Calculated properties

Compound & Symmetry & Case & Theory & Remark & Result \\
\hline
Mg$_{3}$CoO$_{4}$ & Cmmm, No. 65 & at 600 K & r2SCAN+U & - & lattice thermal conductivity κ$_{L}$ 13 W m⁻¹ K⁻¹; isotope-pure lattice thermal conductivity (LTC) 13 W m⁻¹ K⁻¹; lattice thermal conductivity including grain-boundary scattering (100 nm grains) 8.5 W m⁻¹ K⁻¹; lattice component of thermal diffusivity 3.2 mm²/s; volumetric specific heat at constant volume 4.10 MJ/(m³ K); anharmonic phonon linewidth as a percentage of phonon frequency (weighted by heat capacity) 2.6 \\
Tl$_{2}$Ti$_{4}$O$_{9}$ & C2/m, No. 12 & - & r2SCAN meta-GGA & has imaginary modes & electronic contribution to the dielectric constant 5.23; ionic dielectric constant ε$_{ion}$ 32.7; refractive index n 2.29; optical anisotropy Δn 0.127; optical reflectivity at photon energies below E$_{g}$ 0.153; electronic contribution to the polarizability 29.3 Å³ per formula unit \\
CdZn2Te3 & Cc & - & HSE06 + SOC & - & intrinsic electrical conductivity divided by the relaxation time at 900 K 9.1e-05 ×10¹⁸ per Ω m s \\
BaAu$_{2}$GeSe$_{2}$S$_{2}$ & C2, No. 5 & - & r2SCAN and r2SCAN+rVV10 & signs depend on the cell's orientation & optical-phonon contribution to the Pockels tensor element r$_{61}$ -2.18 pm/V; optical-phonon contribution to the Pockels tensor element r$_{43}$ 2.63 pm/V; optical-phonon contribution to the Pockels tensor element r$_{12}$ -1.85 pm/V; optical-phonon contribution to the Pockels tensor element r$_{63}$ 2.42 pm/V; optical-phonon contribution to the Pockels tensor element r$_{32}$ 0.44 pm/V; optical-phonon contribution to the Pockels tensor element r$_{52}$ 0.53 pm/V \\
CoPSe & P2$_{1}$/c, No. 14 & hole transport & r2SCAN + SOC & The undoped crystal's own electrons and holes change the coefficient by 10 μV/K or more up to 10¹⁹ per cm³ at 600 K and up to 10²⁰ at 900 K, and the second set's often at heavier doping and lower temperature too. Those values hang on the gap, and on giving electrons and holes the same relaxation time. r2SCAN usually makes a gap too narrow. HSE06 gives these bands a gap of 0.92 eV & S (300 K, doping 1e+18 cm⁻³) 430 μV K⁻¹; S (300 K, doping 1e+19 cm⁻³) 245 μV K⁻¹; S (300 K, doping 1e+20 cm⁻³) 88 μV K⁻¹; S (300 K, doping 1e+21 cm⁻³) 19 μV K⁻¹ \\
InSbS & Cm, No. 8 & - & r2SCAN and r2SCAN+rVV10 & - & n for E ∥ (θ = 9° from z, φ = 180° from x) 2.957; index of refraction for b-polarized light 3.262; n for E ∥ (θ = 81° from z, φ = 0° from x) 3.448 \\
SrWF$_{6}$ & P-1, No. 2 & - & r2SCAN+U & - & nearest-neighbour W–F distance 1.95 Å; nearest-neighbour Sr–F distance 2.43 Å \\
ZnC8O4F4·4H2O & P-1 & holes & HSE06 + SOC & The holes are so heavy that they may hop rather than move in bands, which the calculation assumes & S (900 K, doping 1e+18 cm⁻³) 773 μV K⁻¹; S (900 K, doping 1e+19 cm⁻³) 575 μV K⁻¹; S (900 K, doping 1e+20 cm⁻³) 376 μV K⁻¹; S (900 K, doping 1e+21 cm⁻³) 168 μV K⁻¹ \\